DFT results

We ran PBEsol on rescaled r2SCAN geometries on the W_Ru-O_i pair in ruthenium metal [P6_3/mmc, #194] (cell with 96 lattice sites, defect–defect distance 2.81 Å, 3 bridging host atoms, O 4-fold coordinated to Ru) (remark: not checked against measurements; the interaction reaches far, so further shells and periodic images may matter) and found that its binding energy E_b (positive values indicate an attractive interaction) is -0.070 eV.